{"formula": "AgIn3As2S2", "sg": "#115", "case": "neutral S-site vacancy (V_S), 32-atom supercell, referenced to the pure elements", "xc": "DFT (PBEsol)", "energy of formation [eV]": 2.08}
{"formula": "LaZr2Ga2", "sg": "I4/mmm", "case": "(100) surface, 4.3 Å film", "xc": "DFT (PBEsol)", "density of states within about 0.2 eV of the Fermi energy [states/eV per atom]": 1.617}
{"formula": "CsNaPtAs2", "sg": "#63", "xc": "PET-OMat-S+D3(BJ) (machine-learned potential)", "remark": "doubtful: it relaxed to a cell whose proportions differ from the given one's by over 8%", "compression modulus [GPa]": 27}
{"formula": "WTiMo2S8", "sg": "P3m1", "case": "Nb substituting for Mo (site 1 of 2), 1 in 6", "xc": "r2SCAN-L", "density of states within about 0.4 eV of the Fermi energy [states/eV per atom]": 0.233}
{"formula": "paratellurite (TeO2)", "case": "Te-site Li (Li_Te), doped with 6.25% lithium", "xc": "DFT (PBEsol)", "net magnetic moment of the simulation cell (spin only) [μB]": 1, "highest spin magnetic moment among all atomic sites [μB]": 0.148}
{"formula": "InB3N4", "sg": "#156", "xc": "hybrid DFT (HSE06)", "cell parameter a [angstrom]": 2.768, "lattice parameter c [angstrom]": 9.483, "crystallographic density D_x [g cm⁻³]": 5.365, "average nearest-neighbor distance [angstrom]": 1.593, "min. internuclear distance [angstrom]": 1.475}
{"formula": "(1 0 0) CuIn surface", "sg": "#87", "case": "film thickness 9.4 Å", "xc": "DFT (PBEsol)", "work function Φ [eV]": 4.15}
{"formula": "Ti2Co2NiSi4", "sg": "#164", "xc": "DFT (LDA)", "density of states within about 0.4 eV of the Fermi energy [states/eV per atom]": 0.453}
{"formula": "SrTaIr2Al", "sg": "#119", "xc": "DFT (r2SCAN)", "density of states within about 0.4 eV of the Fermi energy [states/eV per atom]": 0.687}
{"formula": "Ga6NP2As3", "sg": "#5", "case": "neutral As-site vacancy (V_As) (site 3 of 3), 36-atom supercell, referenced to the pure elements", "xc": "DFT (LDA)", "remark": "doubtful: it includes the strain energy of another functional's geometry", "energy of formation [eV]": 2.91}
{"formula": "(0 1 0) Rb2TiBr4I2 surface", "sg": "#12", "case": "film thickness 3.7 Å", "xc": "hybrid DFT (HSE06)", "CBM depth below vacuum [eV]": 4.18}
{"formula": "TaMo2Se6", "sg": "#8", "case": "two-dimensional structure, 1-layer slab", "xc": "vdW-DF2", "density of states within about 0.2 eV of the Fermi energy [states/eV per atom]": 0.490}
{"formula": "VNiGe", "sg": "Pnma", "case": "(110) surface, 7.7 Å film", "xc": "DFT (PBEsol)", "work function Φ [eV]": 4.37}
{"formula": "(11-20) In2O3 surface", "sg": "#148", "case": "film thickness 11.1 Å", "xc": "r2SCAN+D3(BJ)-ATM", "CBM depth below vacuum [eV]": 5.49, "measured": "In2O3 (Ia-3): electron affinity 4.5 eV"}
{"formula": "Zr4PdPt3In8", "sg": "#139", "xc": "DFT (r2SCAN)", "cell volume per atom [Å³/atom]": 19.8}
{"formula": "(1 1 0) PbCO2Cl surface", "sg": "#12", "case": "film thickness 8.3 Å", "xc": "DFT (LDA)", "IP [eV]": 6.93}